Crystal & Symmetry & System & Functional & Remark & Result \\
\hline
clean amorphous Al2O3 & - & tetrakis(ethylmethylamido)hafnium adsorbed, 1.11 nm² surface unit cell, gas-phase pressure of 10 Pa & transition-state theory on ωB97M-V//r2SCAN+rVV10 & not checked against measurements; crowded by its periodic images; includes a rearrangement of the surface; one patch of a glass that a learned potential made & log₁₀ of the equilibrium fractional surface coverage of the undissociated molecule at 250 °C, reactions excluded 0.0 \\
amorphous SiO2 (4.1 OH/nm²) & - & etch step (*O)SiF3 + HF(g) + HF(g) → *OH + HF(g) + SiF4(g) (HF breaking the last Si-O back bond, with a second HF as the proton's relay; once the site has reacted with 2 HF), initial bond lengths at one Si site: Si–F 1.56, 1.57, 1.57 Å, Si–O 1.60 Å, cell area 1.45 nm² & transition-state theory on ωB97M-V//r2SCAN+rVV10 with a CCSD(T) cluster correction & r2SCAN+rVV10 missed its lab check on barriers; a higher saddle may lie on the way; one patch of a glass that a learned potential made; one site of one small amorphous model; the products lie above the transition state; the surface is metastable, as it has a lower form & log10 of the rate constant (s⁻¹) from the adsorbed state at 25 °C -6.3; log10 of the rate constant (s⁻¹) from the adsorbed state at 250 °C 1.1; log10 of the rate constant (s⁻¹) from the adsorbed state at 600 °C 4.9 \\
a-SiN:H with 20 at.% H (Si44N62H26 model) & - & reaction Si-N + HF → Si-F + H-N of one molecule with one Si-N bond, at one representative 1.76 Å Si–N bond, attacked Si coordinated by 4 N, leaving N by 1 H and 2 Si at 103° and 121° to that bond & transition-state theory on r2SCAN+rVV10 & not checked against measurements; the glass is a bond-switching model; the attacked bond doesn't fully break; no tunnelling or back reaction & log10 prefactor (s⁻¹, incl. ZPE term, 900 °C) 12.6 \\
V2CAs MAX phase & - & crystal structure from r2SCAN & PBEsol & - & product of bulk resistivity and electron mean free path for current along a, with constant mean free path 12.6 ×10⁻¹⁶ Ω m²; resistivity–mean free path product for transport along c, constant-λ approximation 8.56 ×10⁻¹⁶ Ω m²; resistivity-mean free path product ρλ in the constant-λ approximation (from the orientationally averaged conductivity) 10.9 ×10⁻¹⁶ Ω m² \\
scission of SiFI* into SiI* and F* on the (011) face of PtSi terminated by Si (axes b < a < c) & - & - & harmonic transition-state theory on optB88-vdW//rev-vdW-DF2 & the same calculation in rev-vdW-DF2 missed its lab check on barriers & decadic logarithm of the forward rate coefficient in s⁻¹ at 200 °C 5.7; decadic logarithm of the forward rate coefficient in s⁻¹ at 300 °C 6.8; decadic logarithm of the forward rate coefficient in s⁻¹ at 400 °C 7.6; 300 °C reverse rate constant per site at unit coverages, log10(k/s⁻¹) 3.1 \\
bare Ru(0001) versus amorphous SiO2 with 4.1 OH per nm² & - & initial uptake of tricarbonyl(trimethylenemethane)ruthenium after the inhibitor acetylacetone (enol) (100 Pa; a layer with a one-molecule gap in each cell wherever it stays), precursor at 10 Pa & transition-state theory on optB88-vdW//r2SCAN+rVV10 (no better than guessing on published processes) & r2SCAN+rVV10 missed its lab check on sticking probabilities; first steps on ideal surfaces, not a film's selectivity; one patch of a glass that a learned potential made; the limits are for a further step that takes 1 s or no time; the reference surface relaxed to a lower form; the slab has a lower form; this approach missed its lab check on selectivity; uptake on Ru(0001) is rough & log10 uptake-rate ratio, Ru(0001) over SiO2, at 250 °C (lower bound) 4.2; log10 uptake-rate ratio, Ru(0001) over SiO2, at 350 °C (lower bound) 3.8; log10(uptake rate on Ru(0001) / uptake rate on SiO2) at 250 °C, upper limit 6.4; log10(uptake rate on Ru(0001) / uptake rate on SiO2) at 350 °C, upper limit 7.7 \\
amorphous InGaZnO4 & - & O atom (bonded to 2 Ga and 1 Zn; 3.03 Å from the defect) at an O vacancy (charge 0; the missing O was bonded to 1 In, 2 Ga and 1 Zn; nearest metals Ga at 1.5 Å, Ga at 1.7 Å, Zn at 2.2 Å, In at 2.4 Å and Ga at 3.5 Å) & HSE06 on r2SCAN geometries & such values missed their lab check; a learned potential made the glass & electric quadrupole coupling constant C_Q of the O-17 nucleus 6.16 MHz \\
trisilylamine adsorbed on chlorinated monoclinic HfO2(-111), with 2.3 terminal Cl and 6.9 bridging Cl per nm² & - & molecular adsorbate, areal density 0.76 nm⁻² & ωB97M-V//r2SCAN+rVV10 & not checked against measurements & adsorption energy E_ads (negative = exothermic) -0.54 eV \\
a regular In-O bond near the interface of amorphous Al2O3 on amorphous InGaZnO4 & - & 2.0 Å into the amorphous InGaZnO4 from interface 1, total charge 0, reaction: In-O + NH3 → In-NH2 + H-O & r2SCAN+rVV10 + transition-state theory with a kT/h prefactor & one path at one site in one model; the bonds that change differ from those named; an end point may not be fully relaxed; more than one step, with one saddle converged; not checked against measurements & log10 of the zero-point-energy-corrected forward reaction frequency in Hz (s⁻¹) at 125 °C 2.2; log10 of the zero-point-energy-corrected forward reaction frequency in Hz (s⁻¹) at 400 °C 6.8 \\
wurtzite AlN & P63mc & Li on Al's site next to a vacancy of N, in its lowest form at each charge & r2SCAN & not checked against measurements & minimum principal component of the elastic dipole tensor for q = 0 (positive = expansive) 3.8 eV; median of the three elastic dipole tensor eigenvalues for the defect with charge 0 (positive when the crystal tends to expand) 6.0 eV; largest eigenvalue of the defect force-dipole tensor at charge 0 (positive when the defect expands the lattice) 6.5 eV \\
CoW2B2 & Immm & - & r2SCAN+SOC + Boltzmann transport & the same calculation in r2SCAN missed its lab check & a-axis phonon-limited resistivity at 373 K 27.6 micro-ohm cm; electrical resistivity due to phonon scattering at 373 K, current along b 20.8 micro-ohm cm; phonon-limited electrical resistivity along c at 373 K 37.1 micro-ohm cm; direction-averaged phonon-limited resistivity at 373 K 27.0 micro-ohm cm \\
gaseous RuOCl3 & - & name: trichlorooxoruthenium & ωB97M-V//ωB97X-D3(BJ) & not checked against measurements & vertical ionization energy 10.21 eV; IE_ad 10.01 eV; EA_v 3.67 eV; adiabatic electron affinity (EA_a) 4.09 eV; anion vertical electron detachment energy (VEDE) 4.29 eV \\